Simulation summary

Crystal  Case  Method  Remark  Result
gas-phase reaction Al(CH3)3 + Si(OH)(OSiH3)3 → Al(CH3)2(OH) + Si(CH3)(OSiH3)3  second reactant: a molecular model of a lone silanol; surface modeled: silica  transition-state theory with Eckart tunneling on r2SCAN-D4//ωB97X-D3(BJ)  not checked against measurements  log10 of the rate constant in cm³ molecule⁻¹ s⁻¹ (100 °C, high-pressure limit) -19.5; log10 of the rate constant in cm³ molecule⁻¹ s⁻¹ (200 °C, high-pressure limit) -18.9; log10 of the rate constant in cm³ molecule⁻¹ s⁻¹ (300 °C, high-pressure limit) -18.4; log10 of the rate constant in cm³ molecule⁻¹ s⁻¹ (400 °C, high-pressure limit) -18.1
ferroelectric Pca2_1 Hf0.5Zr0.5O2(111) film sandwiched between Ru(0001) electrodes under short-circuit conditions  8 cation layers, ordered alloy, hcp Ru strained to match the film, abrupt interfaces, single domain, polarization referenced to cubic fluorite  r2SCAN+rVV10  not checked against measurements  out-of-plane electric field in the film (negative if it opposes the polarization) 1.1 MV/cm
H-transfer step from adsorbed AlH3Br to the Mo(110) surface, AlH3Br* → AlH2Br* + H*  -  harmonic transition-state theory on optB88-vdW//rev-vdW-DF2  the same calculation in rev-vdW-DF2 missed its lab check on barriers; a bond is so stretched that an adsorbate may be little more than its pieces  log10 of the forward rate constant in s⁻¹ (200 °C) 12.5; log10 of the forward rate constant in s⁻¹ (300 °C) 12.6; log10 of the forward rate constant in s⁻¹ (400 °C) 12.6
Ti–N bond cleavage in Ti(OH)3-NH2 (a cluster model of the oxidized titanium nitride surface) by F⁻ in aqueous solution  3 additional explicit waters, etchant concentration 1 mol/L, via initial coordination of the entering group to the metal  B3LYP-D4/C-PCM  this method missed its lab check; the metal has fewer neighbors than in many solids, so may react far more easily than its film; the metal may hold too few waters; ωB97M-V's barriers on metals are below measured ones  Gibbs energy rise at 25 °C (between the two points that set ωB97M-V's barrier) 22.4 kJ/mol
Mn substituting for Al at the (101)[010] symmetric tilt grain boundary in θ-CuAl2  4.34 solute atoms/nm²  r2SCAN + Landauer transport  this method missed its lab check on pure metals' clean boundaries; a lower structure of the clean boundary exists; what a magnetic solute adds depends strongly on the functional; may not be converged  specific resistance added to the clean boundary's 0.276 fΩ m²; specific resistance 0.944 fΩ m²; mean electron reflection probability 48.0 %; Landauer conductance per area 0.5082 ×10¹⁵ S/m²
organosilicate glass (SiCOH) with CH2 as a quarter of its bridges (modelled as Si32C16O48H32)  reaction Si-C + H2 → Si-H + H-C of one molecule with one Si-C bond, at one 1.86 Å bond picked for a low transition state, with the attacked Si bonded to 1 O and 3 C, and the leaving C to 2 H and 2 Si at angles of 99°, 107° and 132° to the bond  rev-vdW-DF2 on r2SCAN+rVV10 geometries  the same calculation in r2SCAN+rVV10 missed its lab check on reaction energies; the glass is a bond-switching model  reaction energy (from the free gas and the empty glass, negative if favourable) 0.42 eV
second transition state in the aqueous oxidation of the Si-Si bond of Si(OH)-Si across the dimer of a nine-atom cage cut from Si(100) and capped with H (a cluster model of silicon) by peracetic acid  3 further explicit waters, etchant at 1 mol/L, multistep oxidation; at this point: Si-O forms, Si-Si breaks and O-O breaks  B3LYP-D4/C-PCM  -  Si-Si distance (bond to the leaving group) 2.473 Å; magnitude of the imaginary frequency 296 cm-1
4H-SiC(000-1) with all other sites capped by H  reaction C2H2(g) → C2H2* (addition to dangling bonds; one C atom bonds to each site) at two neighbouring top atoms (bare C and bare C), 0.98 nm² simulation cell  r2SCAN+rVV10  its electronic state is in doubt  zero-point correction to the activation barrier (from the adsorbed state) -0.01 eV; zero-point correction to the transition-state energy (relative to the separated reactants) 0.01 eV